Calculated properties

Formula, Space group, Case, Method, Result
In2Ga2PAs3, P3m1, at 4 GPa, PET-MAD-S 1.6 (machine-learned potential), atomic volume 23.6 Å³/atom
HfTaW, Imma, -, DFT (PBEsol), longitudinal acoustic velocity (polycrystalline average) 4.255 km/s; vt (polycrystal) 2.074 km/s; Debye temperature from elastic constants 261.9 K